Calculated properties

compound & symmetry & case & theory & remark & result \\
\hline
indium monoselenide & - & isolated sheet & DFT-PBE & without LO-TO splitting & top zone-centre optical mode 219 cm⁻¹ \\
lead hafnium zirconium oxide Pb2HfZrO6 & P4/mmm, no. 123 & - & DFT-PBEsol & - & calculated Eg^dir 2.364 eV \\
chromium iron aluminum antimonide CrFeAlSb & P2_1, no. 4 & -2% [001] uniaxial strain & DFT-PBE & - & largest single-site spin moment (m_max) 2.124 μ_B; total energy per atom referenced to zero strain 2.946 meV atom⁻¹; uniaxial stress (tension positive) -3.115 GPa \\
In4Al2P3As3 & Pmm2, no. 25 & -3% (001) biaxial strain & DFT-PBEsol & - & total energy per atom referenced to zero strain 13.72 meV atom⁻¹; average in-plane stress (tensile positive) -3.019 GPa \\
intermetallic Fe3CoNi2 & Pmmm, no. 47 & at a pressure of 2.5 GPa & MEAM (force field) & doubtful: it relaxed to a cell whose proportions differ from the given one's by over 8% & volume 11 A^3/atom \\
tungsten mononitride & P6_3/mmc, no. 194 & -3% (0001) biaxial strain & DFT-r2SCAN & - & average DOS within approximately ±0.2 eV of the Fermi level 0.304 states/eV per atom; total energy per atom referenced to zero strain 52.21 meV atom⁻¹; average in-plane stress (tensile positive) -29.08 GPa \\
gallium aluminum nitride GaAlN2 & P3m1, no. 156 & - & DFT-PBEsol & - & unit cell dimension a 3.147 Å; unit-cell parameter c 10.19 Å; theoretical density 4.741 g/cm3; average nearest-neighbor distance 1.911 Å \\
intermetallic Pd6AlBi & P4/mmm, no. 123 & -1.5% [001] uniaxial strain & DFT-PBEsol & - & avg. transverse strain εT 0.589 % \\
Lu2Ge2O5 & P-3m1, no. 164 & - & r2SCAN+rVV10 & - & volume 14 A^3/atom \\
intermetallic TiMoCo6 & P-6m2, no. 187 & - & DFT (LDA) & - & calculated band gap Eg 0.0 eV \\
Ba2OI2 & Ibam, no. 72 & - & HSE06@PBE & - & calculated band gap Eg 4.3 eV \\
titanium molybdenum nitride TiMoN2 & P-3m1, no. 164 & - & DFT (LDA) & - & avg. Fermi velocity vF 3.823 10⁵ m/s \\